DFT results

compound  system  method  remark  quadrupole coupling C_Q of ²H [MHz]  field-gradient asymmetry η
low-density a-InGaZnO4 (ρ = 4.75 g/cm³)  H atom (neighbours Ga at 1.60 Å (which has 3 O), Zn at 2.03 Å (4 O); nearest O at 2.49 and 2.70 Å) at an O vacancy holding one H (charge +1; as H on metal; the missing O was bonded to 2 In, 1 Ga and 1 Zn; nearest metals Zn at 2.1 Å, Ga at 2.2 Å, In at 2.6 Å, In at 2.7 Å and Ga at 3.3 Å)  HSE06 on r2SCAN geometries  such values missed their lab check, which had only other elements; a learned potential made the glass  0.075  0.14